Computed values

Task: estimate the rVV10 result for a sheet of InGaSSe [P63mc] (4 layers) (remark: doubtful).
Answer: ionization potential 5.8 eV

Task: estimate the MS2 result for an atomically thin sheet of 3R-MoSe2 [R3m, no. 160] (1 layer thick).
Answer: ionization potential 5.5 eV

Task: estimate the DFT-PBE result for an atomically thin sheet of rucklidgeite (PbBi2Te4) (1 layer thick).
Answer: ionization potential 5.4 eV

Task: estimate the optB88-vdW result for a (010)-oriented Sc4AlInN6 surface [Pmmn, no. 59] (film 9.4 angstroms in thickness).
Answer: ionization potential 3.8 eV